Simulation summary

crystal; symmetry; case; method; remark; result
CdZnS₂ (11-20); R3m; 8.0 Å thick film; HSE03; -; calculated E_g (direct) 2.800 eV
W₃ZrS₈; P-6m2; Cl-for-S substitution (site 1 of 4), site fraction 1/24; PBE+D3(BJ); -; electronic density of states near the Fermi level (within about 0.4 eV) 0.184 states/eV per atom
4H-germanium; -; -; SCAN; doubtful: so small a gap may close between the k-points; calculated VBM–CBM gap 0.05 eV
Sn₂GeSi; P3m1; neutral vacancy on the Ge sublattice (next to 3 Si and 1 Sn), 32-atom supercell, elemental reference states; PET-OMat-S (machine-learned potential); -; ΔE_f 1.72 eV
Cd₃ZnO₄ (010); C2/m; 4.9 Å thick film; PBE; -; γ_surf 1.15 J m-2
ScTaO₄ (scandium tantalate); Cmmm; (100) surface, 10.0 Å thick film; PBEsol; -; γ_surf 2.23 J m-2
W₄SeTe₇; Pm; -; HSE03; -; "calculated widest band gap in the vicinity of the Fermi level 1.046 eV; calculated energy separation between the highest filled and lowest empty states 1.046 eV"
zinc-blende silicon carbide (110); -; hydrogen-terminated film, 7.7 Å thick; PBE+D3(BJ); -; electron affinity χ 3.03 eV